Computed values

Within r2SCAN-D4/SMD//B3LYP-D4 with 12 explicit outer waters, the aqueous equilibrium [Ba(H2O)9]²⁺ + C2H6O7P2²⁻ ⇌ [Ba(C2H6O7P2)(H2O)7] + 2 H2O (ligand, in any protonation state: 1-hydroxyethane-1,1-diphosphonate) (remark: the same calculation in ωB97M-V/SMD missed its lab check; the method's mean absolute error on like measurements is 2.9 log units) is found to have a decadic logarithm of the complexation constant at 25 °C of 2.7.